Calculated properties

1. NiPtSi2 in Pmn21, orthorhombic, (100) surface, 5.3 Å thin film: GGA-PBE electron work function 4.68 eV
2. GeAsSe, point defect Al(Ge) (site 2 of 2) in a sheet, 1/8 substitution: GGA-PBEsol electron work function 5.62 eV
3. GaZnNi2 in P4/mmm, tetragonal, (110) surface, 10.1 Å thin film: GGA-PBE electron work function 4.73 eV
4. WNbS4 in Cm, monoclinic, sheet, layer count 1: optB88-vdW electron work function 6.06 eV